With DFT-HSE06, we obtain for a vanadium substitutional on Si in quartz (silicon(IV) oxide) [P3221, No. 154] (most stable geometry for each charge state) (remark: not checked against measurements) a (0/-) thermodynamic transition level above the valence band edge of 4.87 eV, a pressure dependence of the (0/-1) level above EV, d(ET − EV)/dP of 33 meV/GPa and a pressure derivative of the (0/-1) level depth below the conduction-band minimum of 72 meV/GPa. With DD-RSH-CAM, we obtain for W_i in ordered Hf0.5Zr0.5O2 [P-1, No. 2] (chemically ordered alloy) (remark: a lower state may be missing; spin-orbit coupling matters here, and is left out; less sure for a partly filled d or f shell; this method missed its lab check) a (2+/+) thermodynamic transition level above the valence band edge of 4.52 eV, a (2+/+) thermodynamic transition level below the conduction band edge of 1.99 eV, a (+/0) thermodynamic transition level above the valence band edge of 5.07 eV and a (+/0) thermodynamic transition level below the conduction band edge of 1.44 eV. With DFT-r2SCAN, we obtain for F_N-F_N in wurtzite gallium mononitride [P63mc, No. 186] (most stable geometry for each charge state) (remark: the pair may not be bound; its two charges lie on unlike sites or axes; not checked against measurements) a (4+/2+) thermodynamic transition level above the valence band edge of 0.75 eV, a pressure dependence of the (+4/+2) level above EV, d(ET − EV)/dP of -16 meV/GPa and a pressure derivative of the (+4/+2) level depth below the conduction-band minimum of 52 meV/GPa. Calculations on C_i in rutile tin(IV) oxide [P42/mnm, No. 136] with r2SCAN with HSE06 band edges + a hydrogenic model with r2SCAN's band mass (remark: a lower state may be missing; the host's gap may be too narrow) yield a (+/0) thermodynamic transition level above the valence band edge of 2.83 eV and a (+/0) thermodynamic transition level below the conduction band edge of 0.02 eV. Calculations on coplanar Mo_Se–V_Se defect pair in 2D 2H-MoSe2 (free-standing monolayer) with rev-vdW-DF2 (remark: such values missed their lab check) yield a (+/0) thermodynamic transition level above the valence band edge of 0.14 eV, a (+/0) thermodynamic transition level below the conduction band edge of 1.35 eV, a (+1/0) transition level referenced to vacuum of -5.39 eV, a (0/-) thermodynamic transition level above the valence band edge of 1.24 eV, a (0/-) thermodynamic transition level below the conduction band edge of 0.25 eV and a (0/-1) transition level referenced to vacuum of -4.29 eV. Calculations on F_O in alpha-quartz germanium(IV) oxide with G0W0@r2SCAN + r2SCAN relaxation energies (remark: the host's gap may be too narrow; the carriers probably lie mostly on the host's atoms; not converged with the cell's size; not checked against measurements) yield a (+/-) thermodynamic transition level above the valence band edge of 4.84 eV. With r2SCAN+rVV10 + spin-orbit coupling, we obtain for V_N–C_B pair in isolated 1L h-BN (remark: such values missed their lab check) a (2+/+) thermodynamic transition level above the valence band edge of -1.16 eV, a (+2/+1) transition level referenced to vacuum of -7.20 eV, a (+/0) thermodynamic transition level above the valence band edge of 1.22 eV, a (+1/0) transition level referenced to vacuum of -4.82 eV, a (0/-) thermodynamic transition level above the valence band edge of 4.61 eV and a (0/-1) transition level referenced to vacuum of -1.43 eV. Calculations on Ce_Si in β-trisilicon tetranitride with G0W0@r2SCAN + r2SCAN relaxation energies (remark: less sure for a partly filled d or f shell; the carriers may be the host's own; a charge may not be stable; the host's gap may be too narrow; not converged with the cell's size; not checked against measurements) yield a (+/0) thermodynamic transition level above the valence band edge of 0.49 eV. Calculations on Be_In in bixbyite diindium trioxide [Ia-3, No. 206] (at the 24d position, 6 × O at ⟨d⟩ = 2.19 Å) with DFT-HSE06 (remark: the host's gap may be too narrow; not checked against measurements) yield a (3+/2+) thermodynamic transition level above the valence band edge of 0.69 eV, a (3+/2+) thermodynamic transition level below the conduction band edge of 1.92 eV, a (2+/+) thermodynamic transition level above the valence band edge of 0.96 eV, a (2+/+) thermodynamic transition level below the conduction band edge of 1.65 eV, a (+/-) thermodynamic transition level above the valence band edge of 1.51 eV and a (+/-) thermodynamic transition level below the conduction band edge of 1.10 eV. Calculations on Cu_C in cubic diamond (carbon) (most stable geometry for each charge state) with DFT-HSE06 yield a (0/-) thermodynamic transition level above the valence band edge of 2.72 eV, a pressure dependence of the (0/-1) level above EV, d(ET − EV)/dP of 2 meV/GPa and a pressure derivative of the (0/-1) level depth below the conduction-band minimum of 3 meV/GPa. Calculations on C_i in cadmoselite (cadmium(II) selenide) with G0W0@r2SCAN + r2SCAN+rVV10 relaxation energies (remark: a lower state may be missing; spin-orbit coupling matters here, and is left out; a charge may not be stable; not converged with the cell's size; not checked against measurements) yield a (2+/+) thermodynamic transition level above the valence band edge of 0.55 eV. Calculations on Bi_Cl defect in a free-standing BiOCl monolayer with rev-vdW-DF2 (remark: such values missed their lab check) yield a (2+/+) thermodynamic transition level above the valence band edge of 1.60 eV, a (2+/+) thermodynamic transition level below the conduction band edge of 1.15 eV, a (+2/+1) transition level referenced to vacuum of -6.06 eV, a (+/0) thermodynamic transition level above the valence band edge of 1.57 eV, a (+/0) thermodynamic transition level below the conduction band edge of 1.18 eV and a (+1/0) transition level referenced to vacuum of -6.09 eV. With DD-r2SCAN, we obtain for a vacancy of O next to a vacancy of O in wurtzite BeO [P63mc] (in its lowest form at each charge) (remark: not checked against measurements) a (2+/+) thermodynamic transition level above the valence band edge of 5.06 eV, a pressure dependence of the (+2/+1) level above EV, d(ET − EV)/dP of -22 meV/GPa and a pressure derivative of the (+2/+1) level depth below the conduction-band minimum of 73 meV/GPa. With DD-RSH-CAM, we obtain for Ru_i in HfSiO4 (hafnium(IV) silicate) [I41/amd, No. 141] (remark: a lower state may be missing; less sure for a partly filled d or f shell; a charge may not be stable; an unsure finite-size correction; the carriers may be the host's own; this method missed its lab check) a (5+/4+) thermodynamic transition level above the valence band edge of 0.20 eV and a (5+/4+) thermodynamic transition level below the conduction band edge of 8.66 eV. With r2SCAN+rVV10, we obtain for a pair of substitutional N atoms on adjacent top and bottom S sites in freestanding monolayer 2H-MoS2 (remark: such values missed their lab check) a (0/-) thermodynamic transition level above the valence band edge of 1.47 eV, a (0/-) thermodynamic transition level below the conduction band edge of 0.30 eV, a (0/-1) transition level referenced to vacuum of -4.69 eV, a (-/2-) thermodynamic transition level above the valence band edge of 1.91 eV, a (-/2-) thermodynamic transition level below the conduction band edge of -0.14 eV and a (-1/-2) transition level referenced to vacuum of -4.25 eV. With DD-RSH-CAM, we obtain for Ag on Zr's site in ZrO2 [P42/nmc] (remark: less sure for a partly filled d or f shell; a charge may not be stable) a (0/-) thermodynamic transition level above the valence band edge of 1.85 eV, a (0/-) thermodynamic transition level below the conduction band edge of 4.81 eV, a (-/2-) thermodynamic transition level above the valence band edge of 2.03 eV and a (-/2-) thermodynamic transition level below the conduction band edge of 4.63 eV. With DD-r2SCAN, we obtain for Br on O's site in monoclinic HfO2 [P21/c] (on the O site with 3 Hf neighbours at a mean 2.08 Å, net spin 0 μB at charge +3 and 1 μB at charge +2) (remark: it has rearranged away from the named sites; one charge is never the lowest (negative U)) a (3+/2+) thermodynamic transition level above the valence band edge of 1.40 eV and a (3+/2+) thermodynamic transition level below the conduction band edge of 5.18 eV. Calculations on interstitial O in non-crystalline Ga-Zn oxide of metal ratio Ga:Zn = 2:1 (at a site where it rests at charge 0 as a peroxide ion, with O bonded to Ga at 1.92 Å, Zn at 1.96 Å, and O bonded to Ga at 1.87 Å) with DFT-r2SCAN (remark: a learned potential made the glass; not checked against measurements, and a related check on crystals missed; one site in one model; the holes would rather be in the valence band) yield a (0/2-) thermodynamic transition level above the valence band edge of -0.07 eV. With DFT-r2SCAN, we obtain for Cl_N in 2H-aluminium nitride (most stable geometry for each charge state) (remark: not checked against measurements) a (2+/+) thermodynamic transition level above the valence band edge of 4.04 eV, a pressure dependence of the (+2/+1) level above EV, d(ET − EV)/dP of 13 meV/GPa and a pressure derivative of the (+2/+1) level depth below the conduction-band minimum of 30 meV/GPa. With DFT-HSE06, we obtain for N_O in amorphous In-Ga-Zn-O (In:Ga:Zn = 2:1:3) (on a host O site, original nearest neighbours Zn (1.98 Å), Zn (2.08 Å), In (2.17 Å) and In (2.22 Å)) (remark: a learned potential made the glass; not checked against measurements, and a related check on crystals missed; one site in one model) a (+/-) thermodynamic transition level above the valence band edge of 1.42 eV. Calculations on N_Se in 2H-tungsten(IV) selenide with r2SCAN+rVV10 with HSE06 band edges (remark: this method missed its lab check) yield a (0/-) thermodynamic transition level above the valence band edge of 0.28 eV and a (0/-) thermodynamic transition level below the conduction band edge of 1.22 eV. Calculations on F adatom on freestanding monolayer 1T-ZrS2 with DFT-HSE06 (remark: depends on the cell's size; the same atoms are lower as another defect; one charge is never the lowest in HSE06 (negative U); such values missed their lab check) yield a (+/0) thermodynamic transition level above the valence band edge of 0.67 eV, a (+/0) thermodynamic transition level below the conduction band edge of 1.38 eV and a (+1/0) transition level referenced to vacuum of -6.44 eV. With r2SCAN with HSE06 band edges, we obtain for K_Si in sinoite (disilicon dinitride oxide) (remark: an unsure finite-size correction; the host's gap may be too narrow; the carriers probably lie mostly on the host's atoms) a (2-/3-) thermodynamic transition level above the valence band edge of 3.76 eV and a (2-/3-) thermodynamic transition level below the conduction band edge of 2.85 eV. Calculations on an adatom of Al on free-standing monolayer 1T-SnSe2 with dielectric-dependent range-separated hybrid r2SCAN (remark: the defect holds the carrier little better than the perfect sheet does; the same atoms are lower as another defect; such values missed their lab check) yield a (2+/+) thermodynamic transition level above the valence band edge of 0.08 eV, a (2+/+) thermodynamic transition level below the conduction band edge of 2.28 eV and a (+2/+1) transition level referenced to vacuum of -6.97 eV. With DFT-r2SCAN, we obtain for N on O's site in amorphous InGaZnO4 (at an O site originally bonded to Ga at 1.92 Å, Zn at 1.94 Å, Zn at 1.99 Å, Zn at 2.06 Å) (remark: a learned potential made the glass; not checked against measurements, and a related check on crystals missed; one site in one model) a (+/-) thermodynamic transition level above the valence band edge of 0.34 eV. With r2SCAN+rVV10 with HSE06 band edges, we obtain for Si_Se in GeAsSe [Pnna, No. 52] a (2+/0) thermodynamic transition level above the valence band edge of 0.51 eV and a (2+/0) thermodynamic transition level below the conduction band edge of 1.76 eV. With G0W0@r2SCAN + r2SCAN relaxation energies, we obtain for Te_Ge in diamond-cubic germanium [Fd-3m, No. 227] (remark: an unsure finite-size correction; spin-orbit coupling matters here, and is left out; not converged with the cell's size; not checked against measurements) a (2+/+) thermodynamic transition level above the valence band edge of 0.55 eV and a (+/0) thermodynamic transition level above the valence band edge of 0.78 eV. Experiment gives Ge (Fd-3m) a defect level below the conduction band of 0.3 eV (for Te, donor, second of two levels) and a defect level below the conduction band of 0.1 eV (for Te, donor). Calculations on Mo-for-Pt substitution in a freestanding 1T-phase PtSe2 monolayer with rev-vdW-DF2 (remark: such values missed their lab check) yield a (+/0) thermodynamic transition level above the valence band edge of 0.46 eV, a (+/0) thermodynamic transition level below the conduction band edge of 0.84 eV, a (+1/0) transition level referenced to vacuum of -5.40 eV, a (0/-) thermodynamic transition level above the valence band edge of 1.24 eV, a (0/-) thermodynamic transition level below the conduction band edge of 0.07 eV and a (0/-1) transition level referenced to vacuum of -4.62 eV. With HSE06 + a hydrogenic model with r2SCAN's band mass, we obtain for a substitutional B impurity at the Zn site in inverse spinel dizinc stannate [P4$_1$22] (4a site, CN = 6 (O), d$_{avg}$ = 2.13 Å) (remark: the host's gap may be too narrow; this method missed its lab check) a (+/0) thermodynamic transition level above the valence band edge of 3.30 eV and a (+/0) thermodynamic transition level below the conduction band edge of 0.03 eV. With r2SCAN with HSE06 band edges, we obtain for Ca on C's site in 4H-SiC [P63mc] (on the 2b site with 4 Si neighbours at a mean 1.88 Å) (remark: the host's gap may be too narrow) a (2+/+) thermodynamic transition level above the valence band edge of 1.67 eV, a (2+/+) thermodynamic transition level below the conduction band edge of 1.47 eV, a (+/0) thermodynamic transition level above the valence band edge of 2.17 eV, a (+/0) thermodynamic transition level below the conduction band edge of 0.97 eV, a (0/-) thermodynamic transition level above the valence band edge of 2.44 eV and a (0/-) thermodynamic transition level below the conduction band edge of 0.70 eV. With r2SCAN with HSE06 band edges, we obtain for interstitial Ta in cubic BAs [F-43m] (remark: a lower state may be missing; spin-orbit coupling matters here, and is left out; less sure for a partly filled d or f shell) a (+/0) thermodynamic transition level above the valence band edge of 1.01 eV, a (+/0) thermodynamic transition level below the conduction band edge of 0.82 eV, a (0/-) thermodynamic transition level above the valence band edge of 1.52 eV and a (0/-) thermodynamic transition level below the conduction band edge of 0.31 eV. With DFT-HSE06, we obtain for La_Al in ordered In0.125Al0.875N [Cm, No. 8] (atomically ordered alloy, substitution at the 2a Wyckoff site, 4 neighbouring N atoms, average site–N distance 1.91 Å) (remark: less sure for a partly filled d or f shell; the host's gap may be too narrow) a (+/0) thermodynamic transition level above the valence band edge of 0.36 eV and a (+/0) thermodynamic transition level below the conduction band edge of 4.19 eV.